NaAg2NiCl6 (P1)
functional: r2SCAN+U
EFG tensor eigenvalue Vzz for Na: 0.171 ×10²¹ V/m²
asymmetry parameter η of the Na EFG tensor: 0.56
magnitude of CQ(Na): 0.429 MHz
highest Na NQR frequency: 0.226 MHz
EFG tensor eigenvalue Vzz for Ni: 1.64 ×10²¹ V/m²
asymmetry parameter η of the Ni EFG tensor: 0.10

YScIn (P63/mmc)
functional: r²SCAN
EFG tensor eigenvalue Vzz for In: 6.15 ×10²¹ V/m²
asymmetry parameter η of the In EFG tensor: 0.00
magnitude of CQ(In): 115 MHz
highest In NQR frequency: 19.1 MHz

SrIrIn3 (P21/m)
functional: r²SCAN
EFG tensor eigenvalue Vzz for Sr: 5.38 ×10²¹ V/m²
asymmetry parameter η of the Sr EFG tensor: 0.30
magnitude of CQ(Sr): 39.7 MHz
highest Sr NQR frequency: 6.56 MHz

TiTaCAs (P63mc)
functional: r²SCAN
EFG tensor eigenvalue Vzz for Ti: 0.65 ×10²¹ V/m²
asymmetry parameter η of the Ti EFG tensor: 0.00
magnitude of CQ(Ti): 3.90 MHz
highest Ti NQR frequency: 0.837 MHz
EFG tensor eigenvalue Vzz for Ta: -2.19 ×10²¹ V/m²
asymmetry parameter η of the Ta EFG tensor: 0.00

W2Ru5AlB2 (P4/mbm)
functional: r²SCAN
EFG tensor eigenvalue Vzz for W: -19.9 ×10²¹ V/m²
asymmetry parameter η of the W EFG tensor: 0.80
EFG tensor eigenvalue Vzz for Al: 0.24 ×10²¹ V/m²
asymmetry parameter η of the Al EFG tensor: 0.00
magnitude of CQ(Al): 0.850 MHz
highest Al NQR frequency: 0.255 MHz

La2Pt3As (Fmmm)
functional: r²SCAN
EFG tensor eigenvalue Vzz for As: -10.8 ×10²¹ V/m²
asymmetry parameter η of the As EFG tensor: 0.02
magnitude of CQ(As): 81.5 MHz
highest As NQR frequency: 40.8 MHz

Ba2Pd2Al (Fdd2)
functional: r²SCAN
EFG tensor eigenvalue Vzz for Ba: -13.5 ×10²¹ V/m²
asymmetry parameter η of the Ba EFG tensor: 0.65
magnitude of CQ(Ba): 77.1 MHz
highest Ba NQR frequency: 41.2 MHz
EFG tensor eigenvalue Vzz for Pd: -9.84 ×10²¹ V/m²
asymmetry parameter η of the Pd EFG tensor: 0.76

ZrPd2Pt5 (I4/mmm)
functional: r²SCAN
EFG tensor eigenvalue Vzz for Zr: -1.66 ×10²¹ V/m²
asymmetry parameter η of the Zr EFG tensor: 0.00
magnitude of CQ(Zr): 7.08 MHz
highest Zr NQR frequency: 2.12 MHz
EFG tensor eigenvalue Vzz for Pd: 1.19 ×10²¹ V/m²
asymmetry parameter η of the Pd EFG tensor: 0.00

ErCr2Si2 (I4/mmm)
functional: r²SCAN
EFG tensor eigenvalue Vzz for Cr: 2.30 ×10²¹ V/m²
asymmetry parameter η of the Cr EFG tensor: 0.00
magnitude of CQ(Cr): 8.35 MHz
highest Cr NQR frequency: 4.18 MHz
EFG tensor eigenvalue Vzz for Si: 1.69 ×10²¹ V/m²
asymmetry parameter η of the Si EFG tensor: 0.00

Rb2Ga2Sb2Se (C2/m)
functional: r2SCAN+rVV10
EFG tensor eigenvalue Vzz for Rb: 4.11 ×10²¹ V/m²
asymmetry parameter η of the Rb EFG tensor: 0.59
magnitude of CQ(Rb): 13.3 MHz
highest Rb NQR frequency: 7.00 MHz
EFG tensor eigenvalue Vzz for Ga: 4.90 ×10²¹ V/m²
asymmetry parameter η of the Ga EFG tensor: 0.28

C6H6AgBF4N4 (Pc)
functional: r2SCAN+rVV10
EFG tensor eigenvalue Vzz for Ag: -24.1 ×10²¹ V/m²
asymmetry parameter η of the Ag EFG tensor: 0.12
EFG tensor eigenvalue Vzz for B: -0.194 ×10²¹ V/m²
asymmetry parameter η of the B EFG tensor: 0.67
magnitude of CQ(B): 0.190 MHz
highest B NQR frequency: 0.102 MHz

TlCu6O8I (Fm-3m)
functional: r²SCAN
EFG tensor eigenvalue Vzz for Tl: 0.00 ×10²¹ V/m²
EFG tensor eigenvalue Vzz for Cu: -6.84 ×10²¹ V/m²
asymmetry parameter η of the Cu EFG tensor: 0.14
magnitude of CQ(Cu): 36.4 MHz
highest Cu NQR frequency: 18.3 MHz
EFG tensor eigenvalue Vzz for I: 0.00 ×10²¹ V/m²

Ag2Au5Zn2In (P4/mbm)
functional: r²SCAN
EFG tensor eigenvalue Vzz for In: -5.48 ×10²¹ V/m²
asymmetry parameter η of the In EFG tensor: 0.00
magnitude of CQ(In): 102 MHz
highest In NQR frequency: 17.0 MHz

CsRb2Ge2Cl7 (C2/m)
functional: r2SCAN+rVV10
EFG tensor eigenvalue Vzz for Cs: 2.37 ×10²¹ V/m²
asymmetry parameter η of the Cs EFG tensor: 0.10
magnitude of CQ(Cs): 0.197 MHz
highest Cs NQR frequency: 0.042 MHz
EFG tensor eigenvalue Vzz for Rb: -1.86 ×10²¹ V/m²
asymmetry parameter η of the Rb EFG tensor: 0.04

Cs2SiSeS2 (C2/m)
functional: r2SCAN+rVV10
EFG tensor eigenvalue Vzz for Si: -3.36 ×10²¹ V/m²
asymmetry parameter η of the Si EFG tensor: 0.79
EFG tensor eigenvalue Vzz for Se: 29.9 ×10²¹ V/m²
asymmetry parameter η of the Se EFG tensor: 0.13

Li2CuNiF6 (P21/c)
functional: r2SCAN+U
EFG tensor eigenvalue Vzz for Li: -0.112 ×10²¹ V/m²
asymmetry parameter η of the Li EFG tensor: 0.66
magnitude of CQ(Li): 0.108 MHz
highest Li NQR frequency: 0.058 MHz
EFG tensor eigenvalue Vzz for Cu: -22.9 ×10²¹ V/m²
asymmetry parameter η of the Cu EFG tensor: 0.33

Rb2ReBr5Cl (I4mm)
functional: r2SCAN+rVV10
EFG tensor eigenvalue Vzz for Rb: 0.45 ×10²¹ V/m²
asymmetry parameter η of the Rb EFG tensor: 0.07
magnitude of CQ(Rb): 1.44 MHz
highest Rb NQR frequency: 0.722 MHz
EFG tensor eigenvalue Vzz for Re: -4.28 ×10²¹ V/m²
asymmetry parameter η of the Re EFG tensor: 0.00

Ca3NiIn3Si2 (P-62m)
functional: r²SCAN
EFG tensor eigenvalue Vzz for Ca: -0.90 ×10²¹ V/m²
asymmetry parameter η of the Ca EFG tensor: 0.09
magnitude of CQ(Ca): 0.892 MHz
highest Ca NQR frequency: 0.191 MHz
EFG tensor eigenvalue Vzz for Ni: 5.17 ×10²¹ V/m²
asymmetry parameter η of the Ni EFG tensor: 0.00

CsZnBr3 (C2/m)
functional: r2SCAN+rVV10
EFG tensor eigenvalue Vzz for Cs: 3.82 ×10²¹ V/m²
asymmetry parameter η of the Cs EFG tensor: 0.59
magnitude of CQ(Cs): 0.316 MHz
highest Cs NQR frequency: 0.065 MHz
EFG tensor eigenvalue Vzz for Zn: 3.51 ×10²¹ V/m²
asymmetry parameter η of the Zn EFG tensor: 0.83

Na2Hf2SnSe6 (C2/m)
functional: r2SCAN+rVV10
EFG tensor eigenvalue Vzz for Na: -0.156 ×10²¹ V/m²
asymmetry parameter η of the Na EFG tensor: 0.13
magnitude of CQ(Na): 0.393 MHz
highest Na NQR frequency: 0.197 MHz
EFG tensor eigenvalue Vzz for Hf: 1.36 ×10²¹ V/m²
asymmetry parameter η of the Hf EFG tensor: 0.59

CsKCdCl4 (P21/m)
functional: r2SCAN+rVV10
EFG tensor eigenvalue Vzz for Cs: -4.17 ×10²¹ V/m²
asymmetry parameter η of the Cs EFG tensor: 0.29
magnitude of CQ(Cs): 0.346 MHz
highest Cs NQR frequency: 0.074 MHz
EFG tensor eigenvalue Vzz for K: -1.04 ×10²¹ V/m²
asymmetry parameter η of the K EFG tensor: 0.69

Ca3Cu4Sn4 (Immm)
functional: r²SCAN
EFG tensor eigenvalue Vzz for Cu: -2.06 ×10²¹ V/m²
asymmetry parameter η of the Cu EFG tensor: 0.34
magnitude of CQ(Cu): 11.0 MHz
highest Cu NQR frequency: 5.58 MHz

CaLa3Zn4 (P4/mmm)
functional: r²SCAN
EFG tensor eigenvalue Vzz for Ca: 0.46 ×10²¹ V/m²
asymmetry parameter η of the Ca EFG tensor: 0.00
magnitude of CQ(Ca): 0.454 MHz
highest Ca NQR frequency: 0.097 MHz
EFG tensor eigenvalue Vzz for Zn: -0.25 ×10²¹ V/m²
asymmetry parameter η of the Zn EFG tensor: 0.16

TlCaUCl6 (P-31c)
functional: r2SCAN+U
EFG tensor eigenvalue Vzz for Tl: 0.39 ×10²¹ V/m²
asymmetry parameter η of the Tl EFG tensor: 0.00
EFG tensor eigenvalue Vzz for Ca: 0.28 ×10²¹ V/m²
asymmetry parameter η of the Ca EFG tensor: 0.00
magnitude of CQ(Ca): 0.273 MHz
highest Ca NQR frequency: 0.058 MHz